First-principles data

formula; symmetry; system; theory; remark; result
isolated Nb adatom at a close-packed step edge of Mo(110); -; -; transition-state theory on RPBE with r²SCAN+rVV10's prefactor; the same calculation in r2SCAN+rVV10 missed its lab check on barriers; "single-path rate of adatom descent at the step via the hopping mechanism at 25 °C 1.6e-12 s⁻¹; single-path rate of adatom descent at the step via the hopping mechanism at 100 °C 1.2e-07 s⁻¹; single-path rate of adatom descent at the step via the hopping mechanism at 250 °C 0.042 s⁻¹; single-path rate of adatom descent at the step via the hopping mechanism at 400 °C 50 s⁻¹"
OSG (SiCOH) with one methyl group per Si atom (modeled as Si₂₂C₂₂O₃₃H₆₆); -; reaction Si-O + H2S → Si-SH + H-O of one molecule with one Si-O bond, lowest of all such bonds tested; r²SCAN on r²SCAN+rVV10 geometries; "the same calculation in r2SCAN+rVV10 missed its lab check on reaction energies; the glass is a bond-switching model"; net reaction energy E_rxn (reference: molecule in vacuum and empty glass matrix, negative values favorable) 0.30 eV
3C-SiC; F-43m, cubic; C–P defect pair (C_Si–P_Si), 3C polytype, charge +1, Cs symmetry, local vibrational mode: the 3rd highest of 6, mostly of atoms other than the defect's C and P, in a phonon gap; HSE06 at r²SCAN's lattice; its lab check passed, but had no case like this; harmonic wavenumber 728 1/cm
F on O's site in amorphous In-Ga-Zn oxide (In:Ga:Zn = 2:2:1); -; charge +1, as a fluoride ion, with F bonded to In at 2.17 Å, In at 2.26 Å, In at 2.27 Å; r2SCAN; a learned potential made the glass; "wavenumber of the highest harmonic normal mode of the defect in a frozen host 383 1/cm; Bader charge q_Bader of that F -0.79 e"
isolated Al adatom on Rh(111) under 3% biaxial compressive strain; -; -; transition-state theory on PBEsol; not checked against measurements; "single-path hopping rate in the most favourable direction at 25 °C 8.4e+09 s⁻¹; single-path hopping rate in the most favourable direction at 100 °C 2.9e+10 s⁻¹; single-path hopping rate in the most favourable direction at 250 °C 1.2e+11 s⁻¹"
4H-SiC (P63mc) with V on 2.78% of the C sites (1.3×10²¹ cm⁻³); -; periodic array of neutral dopants, site beside 4 Si (hexagonal), at the undoped r2SCAN lattice, site symmetry m, no spin-orbit coupling; HSE06 on r²SCAN geometries; "not checked against measurements; another form is close in energy, and other methods may prefer it"; "calculated average energy of the lowest majority-spin dopant band in the gap above the VB edge 0.31 eV; calculated lowest majority-spin in-gap impurity band, lower edge relative to the valence band maximum 0.22 eV; calculated EIB,top − E_VBM for the lowest majority-spin in-gap impurity band 0.42 eV; electron filling of the lowest-lying majority-spin impurity band within the bandgap 100 %; fraction on V of the lowest majority-spin impurity band in the gap 48 %; share on V's neighbours of the lowest majority-spin impurity band in the gap 19 %"
dissociation of adsorbed Al(C₂H₅)₂Cl into Al(C₂H₅)₂* and Cl* on Al-terminated NiAl(100); -; -; harmonic transition-state theory on RPBE//rev-vdW-DF2; -; "200 °C forward rate constant, log10(k/s⁻¹) 11.5; 300 °C forward rate constant, log10(k/s⁻¹) 11.7; 400 °C forward rate constant, log10(k/s⁻¹) 11.9; log10 of the reverse rate constant in s⁻¹ at 300 °C, per site at unit coverages 8.4; log₁₀ of the surface reaction probability per collision from the gas phase at 300 °C 0.0"
interstitial Ta in amorphous SiO₂; -; defect charge +1, ensemble average over cells; DD-PBE0 on r²SCAN geometries; "the same calculation in r2SCAN missed its lab check; a learned potential made the glass; a lower path may be missing; an electronic state is unsure"; Em (10 Å, from lowest-energy site) 3.64 eV